crystal	symmetry	system	method	electron work function [eV]
intermetallic V<sub>4</sub>Al<sub>5</sub>	C2/m, monoclinic	(11-3) surface plane	r2SCAN meta-GGA	4.41
tantalum aluminum silicide Ta<sub>3</sub>Al<sub>2</sub>Si<sub>4</sub>	C2, monoclinic	(20-1) surface plane	r2SCAN meta-GGA	4.27
manganese gallium germanide Mn<sub>2</sub>Ga<sub>2</sub>Ge	C2/m, monoclinic	(010) surface plane	r2SCAN meta-GGA	4.48
hafnium titanium nitride Hf<sub>2</sub>TiN	Immm, orthorhombic	(103) surface plane	r2SCAN+rVV10	3.85
titanium iridium nitride Ti<sub>3</sub>IrN	Cmcm, orthorhombic	(110) surface plane	r2SCAN meta-GGA	3.53
hafnium telluride HfTe	P4/nmm, tetragonal	(001) surface plane	r2SCAN+rVV10	3.50
lanthanum platinum silicide LaPt<sub>2</sub>Si<sub>2</sub>	P4/nmm, tetragonal	(112) surface plane	r2SCAN meta-GGA	3.80
tantalum gallium nitride Ta<sub>4</sub>Ga<sub>2</sub>N	Pbam, orthorhombic	(111) surface plane	r2SCAN meta-GGA	4.05
Sc5Te3	Pnma	(021) surface	r2SCAN meta-GGA	3.36
CePd7Au4(001) surface	P-1	-	RPBE	4.80
intermetallic WMo<sub>8</sub>	I4/mmm, tetragonal	(301) surface plane	r2SCAN meta-GGA	4.55
intermetallic TaPd	P4/nmm, tetragonal	(001) surface plane	r2SCAN meta-GGA	4.87